Simulation summary

Crystal  Symmetry  System  Functional  Result
As4Si19  No. 156  (01-11) slab  r2SCAN  γ_surf 1.27 J/m²
CdGeSeSn3Te4  No. 156  -  r²SCANh  volume 31.4 Å3/atom
As7Ga8N  No. 216  -  r2SCAN  volume 21.1 Å3/atom
IrLiMo3O8  No. 186  (10-10) slab  r²SCAN+U  γ_surf 1.79 J/m²